[DFT (LDA)] CoNi₂, (0001) surface slab, about 12 Å thick ({111} on the underlying cubic axes), with Pt for the outermost Ni: density of electronic states g(E) within roughly 0.2 eV on either side of the Fermi level = 1.149 states/eV per atom, DOS spin polarization near E_F = -68.29 %, largest local spin magnetic moment μ_spin = 1.752 μB
[DFT-PBE] chromium disilicide [No. 139] (remark: doubtful): density of electronic states g(E) within roughly 0.2 eV on either side of the Fermi level = 0.099 states/eV per atom